With GGA-PBEsol, we obtain for CaCdZnSe<sub>3</sub> (P3m1) a formation energy of -0.9 eV per atom.